Computed values

Hg2Sb2O7 in Fd-3m was studied in r²SCAN+rVV10, where its shear modulus equals 83 GPa and its Young's modulus of elasticity equals 215 GPa. Within r²SCAN, monoclinic Nb4S2Se2Ti in C2/m is found to have a shear modulus of 60 GPa and a Young's modulus of elasticity of 156 GPa. Within r²SCAN, hexagonal AlSc3 in P63/mmc is found to have a shear modulus of 45 GPa and a Young's modulus of elasticity of 111 GPa. BaCu3Ge2 in C2/m was studied in r²SCAN, where its shear modulus equals 35 GPa and its Young's modulus of elasticity equals 88 GPa.